Compound  Case  Functional  Remark  Defect effective U parameter centered on charge state +1 [eV]
Si vacancy near the nitrided SiO2/4H-SiC interfaces on both polar faces  0.6 Å into the 4H-SiC from interface 1, the Si face, (0001), of 4H-SiC against nitrided SiO2, at a site bonded to 3 C + 1 N  DFT (r2SCAN)  one site in one model; the defect moves or rebonds away from this site; the same calculation in HSE06 missed its lab check  0.56